DFT results

DFT-PBEsol run on LaIrGe (P6_3/mmc), neutral vacancy on the Ge sublattice (VGe), 24-atom host supercell, chemical potentials taken from the elemental phases finished: defect formation energy = 2.61 eV
DFT-HSE06 run on Al3As2Sb (P1), neutral vacancy on the As sublattice (VAs) (site 1 of 4), 24-atom host supercell, chemical potentials taken from the elemental phases (remark: doubtful: it includes the strain energy of another functional's geometry) finished: defect formation energy = 4.23 eV
SOGGA run on TiSn3S6Te2 (P3m1), neutral vacancy on the S sublattice (VS) (site 5 of 6), 36-atom host supercell, chemical potentials taken from the elemental phases (remark: doubtful: it includes the strain energy of another functional's geometry) finished: defect formation energy = 1.47 eV
PET-OMat-S (machine-learned potential) run on KMnCl3 (P-1), neutral vacancy on the Mn sublattice (VMn), 30-atom host supercell, chemical potentials taken from the elemental phases finished: defect formation energy = 2.79 eV